Computed values

HfIr4Zn2Sn in No. 123 by HSE06 hybrid DFT -> computed band gap 0.00 eV
CsAcPo2 in R-3m by HSE06 hybrid DFT -> computed band gap 2.21 eV
CsYHgSe3 in Cmcm by r2SCAN+rVV10 -> nearest neighbours (Hg–Se) 2.59 Å, nearest neighbours (Y–Se) 2.90 Å, nearest neighbours (Cs–Se) 3.60 Å
CaZnSn in No. 194 by r2SCAN meta-GGA -> unscreened plasma energy of free electrons 1.55 eV, least unscreened plasma energy over polarisations 0.79 eV, lowest plasmon 12.69 eV, sunlight absorbed by an opaque piece 45 %, daylight through a 10 nm film 16 %, width of hyperbolic range 0.15 eV